Task: estimate the r2SCAN+rVV10 result for BaAg3S3 (P63/m).
Answer: electrons per atom (filled shells, Ag 4d) 9.7, band centre from the Fermi level (filled shells, Ag 4d) -3.53 eV, electrons per atom (filled shells, Ba 5p) 6.0, band centre from the Fermi level (filled shells, Ba 5p) -12.46 eV, electrons per atom (filled shells, S 3p) 5.1 and band centre from the Fermi level (filled shells, S 3p) -2.51 eV

Task: estimate the DFT-r2SCAN result for orthorhombic CoGeHf2 (Amm2).
Answer: electrons per atom (filled shells, Hf 5d) 3.1, band centre from the Fermi level (filled shells, Hf 5d) -2.41 eV, electrons per atom (filled shells, Co 3d) 7.8, band centre from the Fermi level (filled shells, Co 3d) -2.34 eV, electrons per atom (filled shells, Ge 4s) 1.3 and band centre from the Fermi level (filled shells, Ge 4s) -9.59 eV

Q: What does r2SCAN+rVV10 give for ThSnCl6 (P-31c)?
A: The electrons per atom (filled shells, Cl 3p) is 5.4 and the band centre from the valence band top (filled shells, Cl 3p) is -2.56 eV.

Q: What does r2SCAN+rVV10 give for Cu2InAlTe4 (I-42m)?
A: The electrons per atom (filled shells, Cu 3d) is 9.8, the band centre from the valence band top (filled shells, Cu 3d) is -2.20 eV, the electrons per atom (filled shells, In 5s) is 1.2, the band centre from the valence band top (filled shells, In 5s) is -6.44 eV, the electrons per atom (filled shells, In 5p) is 1.7 and the electrons per atom (filled shells, Al 3p) is 1.8.

Task: estimate the DFT-r2SCAN result for tetragonal Hf2Ni3Sc (P4/mmm).
Answer: electrons per atom (filled shells, Sc 3d) 1.9, band centre from the Fermi level (filled shells, Sc 3d) -2.06 eV, electrons per atom (filled shells, Hf 5d) 3.2, band centre from the Fermi level (filled shells, Hf 5d) -2.87 eV, electrons per atom (filled shells, Ni 3d) 8.8 and band centre from the Fermi level (filled shells, Ni 3d) -2.32 eV

Task: estimate the DFT-r2SCAN result for orthorhombic Ac2InNi2 (Cmmm).
Answer: electrons per atom (filled shells, In 5s) 1.2, band centre from the Fermi level (filled shells, In 5s) -5.38 eV, electrons per atom (filled shells, In 5p) 1.9 and band centre from the Fermi level (filled shells, In 5p) -1.81 eV

Task: estimate the DFT-r2SCAN result for hexagonal Al3Au2Y3 (P-62m).
Answer: electrons per atom (filled shells, Y 4d) 2.1, band centre from the Fermi level (filled shells, Y 4d) -2.42 eV, electrons per atom (filled shells, Au 5d) 9.5, band centre from the Fermi level (filled shells, Au 5d) -5.44 eV, electrons per atom (filled shells, Al 3p) 2.3 and band centre from the Fermi level (filled shells, Al 3p) -2.36 eV

Task: estimate the DFT-r2SCAN result for tetragonal AuCu5Ga2 (I4/mmm).
Answer: electrons per atom (filled shells, Ga 4p) 2.7 and band centre from the Fermi level (filled shells, Ga 4p) -4.16 eV

Q: What does DFT-r2SCAN give for tetragonal Al3Mn (I4/mmm)?
A: The electrons per atom (filled shells, Mn 3d) is 5.9, the band centre from the Fermi level (filled shells, Mn 3d) is -2.87 eV, the electrons per atom (filled shells, Al 3p) is 2.3 and the band centre from the Fermi level (filled shells, Al 3p) is -4.74 eV.

Q: What does DFT-r2SCAN give for tetragonal AlGeLa (I4_1md)?
A: The electrons per atom (filled shells, Ge 4s) is 1.2, the band centre from the Fermi level (filled shells, Ge 4s) is -9.47 eV, the electrons per atom (filled shells, Ge 4p) is 3.0 and the band centre from the Fermi level (filled shells, Ge 4p) is -3.15 eV.

Task: estimate the r2SCAN+rVV10 result for orthorhombic GeI8Sr3 (C222).
Answer: electrons per atom (filled shells, Ge 4s) 2.0, band centre from the valence band top (filled shells, Ge 4s) -6.17 eV, electrons per atom (filled shells, Ge 4p) 1.8, electrons per atom (filled shells, I 5p) 5.6 and band centre from the valence band top (filled shells, I 5p) -1.44 eV

Q: What does DFT-r2SCAN give for triclinic FeNi7Rh2 (P-1)?
A: The electrons per atom (filled shells, Fe 3d) is 6.5, the band centre from the Fermi level (filled shells, Fe 3d) is -3.54 eV, the electrons per atom (filled shells, Ni 3d) is 8.8, the band centre from the Fermi level (filled shells, Ni 3d) is -2.26 eV, the electrons per atom (filled shells, Rh 4d) is 8.4 and the band centre from the Fermi level (filled shells, Rh 4d) is -3.21 eV.

Task: estimate the DFT-r2SCAN result for orthorhombic CuEuS3Tm (Cmcm).
Answer: electrons per atom (filled shells, Eu 5d) 1.4, electrons per atom (filled shells, Eu 4f) 6.9, band centre from the valence band top (filled shells, Eu 4f) -0.09 eV, electrons per atom (filled shells, Tm 5d) 2.0, electrons per atom (filled shells, Cu 3d) 9.7 and band centre from the valence band top (filled shells, Cu 3d) -3.33 eV

Task: estimate the DFT-r2SCAN result for rhombohedral Au2NiPt (R3m).
Answer: electrons per atom (filled shells, Ni 3d) 8.7, band centre from the Fermi level (filled shells, Ni 3d) -2.26 eV, electrons per atom (filled shells, Pt 5d) 9.0, band centre from the Fermi level (filled shells, Pt 5d) -3.33 eV, electrons per atom (filled shells, Au 5d) 9.7 and band centre from the Fermi level (filled shells, Au 5d) -4.54 eV

Task: estimate the DFT-r2SCAN result for tetragonal NSr4Tl2 (I4_1/amd).
Answer: electrons per atom (filled shells, Tl 6s) 1.6, band centre from the Fermi level (filled shells, Tl 6s) -6.17 eV, electrons per atom (filled shells, Tl 6p) 2.9, band centre from the Fermi level (filled shells, Tl 6p) -0.91 eV, electrons per atom (filled shells, N 2p) 4.9 and band centre from the Fermi level (filled shells, N 2p) -1.77 eV

Q: What does DFT-r2SCAN give for orthorhombic MnSe3SnV (Cmcm)?
A: The electrons per atom (filled shells, Mn 3d) is 5.4, the band centre from the Fermi level (filled shells, Mn 3d) is -3.32 eV, the electrons per atom (filled shells, Sn 5s) is 1.6, the band centre from the Fermi level (filled shells, Sn 5s) is -7.06 eV, the electrons per atom (filled shells, Sn 5p) is 2.3 and the electrons per atom (filled shells, V 3d) is 3.7.

Q: What does r2SCAN+rVV10 give for monoclinic C8H12Br4CuN6 (P2_1/c)?
A: The electrons per atom (filled shells, Cu 3d) is 9.4, the band centre from the valence band top (filled shells, Cu 3d) is -1.90 eV, the electrons per atom (filled shells, C 2p) is 2.3, the band centre from the valence band top (filled shells, C 2p) is -6.17 eV, the electrons per atom (filled shells, N 2p) is 3.4 and the band centre from the valence band top (filled shells, N 2p) is -5.77 eV.

Q: What does DFT-r2SCAN give for La3In4Si (I4/mcm)?
A: The electrons per atom (filled shells, In 5p) is 2.0, the band centre from the Fermi level (filled shells, In 5p) is -1.98 eV, the electrons per atom (filled shells, Si 3p) is 2.7 and the band centre from the Fermi level (filled shells, Si 3p) is -1.25 eV.

Q: What does DFT-r2SCAN give for trigonal AuMg6Rh2 (P-3m1)?
A: The electrons per atom (filled shells, Rh 4d) is 9.0, the band centre from the Fermi level (filled shells, Rh 4d) is -2.05 eV, the electrons per atom (filled shells, Au 5d) is 9.8 and the band centre from the Fermi level (filled shells, Au 5d) is -5.43 eV.

Task: estimate the DFT-r2SCAN result for orthorhombic LaNOSr (Pmma).
Answer: electrons per atom (filled shells, N 2p) 4.2 and band centre from the valence band top (filled shells, N 2p) -1.05 eV

Q: What does DFT-r2SCAN give for hexagonal Al5La3Ni (P-62m)?
A: The electrons per atom (filled shells, La 5d) is 2.4, the band centre from the Fermi level (filled shells, La 5d) is -1.88 eV, the electrons per atom (filled shells, La 4f) is 0.1, the band centre from the Fermi level (filled shells, La 4f) is -1.40 eV, the electrons per atom (filled shells, Ni 3d) is 8.8 and the band centre from the Fermi level (filled shells, Ni 3d) is -1.84 eV.

Task: estimate the DFT-r2SCAN result for Y5Zn2Ga (I4/mcm).
Answer: electrons per atom (filled shells, Y 4d) 2.1, band centre from the Fermi level (filled shells, Y 4d) -1.30 eV, electrons per atom (filled shells, Zn 3d) 9.9, band centre from the Fermi level (filled shells, Zn 3d) -7.18 eV, electrons per atom (filled shells, Ga 4s) 1.2 and band centre from the Fermi level (filled shells, Ga 4s) -6.11 eV

Task: estimate the r2SCAN+rVV10 result for monoclinic C7H6N2O8 (C2).
Answer: electrons per atom (filled shells, C 2p) 2.4, band centre from the valence band top (filled shells, C 2p) -5.19 eV, electrons per atom (filled shells, H 1s) 0.5, band centre from the valence band top (filled shells, H 1s) -6.86 eV, electrons per atom (filled shells, O 2p) 4.5 and band centre from the valence band top (filled shells, O 2p) -3.78 eV

Task: estimate the DFT-r2SCAN result for monoclinic AgLa2Mg6 (C2/m).
Answer: electrons per atom (filled shells, La 5d) 3.1, band centre from the Fermi level (filled shells, La 5d) -1.19 eV, electrons per atom (filled shells, La 4f) 0.1, band centre from the Fermi level (filled shells, La 4f) -0.81 eV, electrons per atom (filled shells, Ag 4d) 9.9 and band centre from the Fermi level (filled shells, Ag 4d) -5.34 eV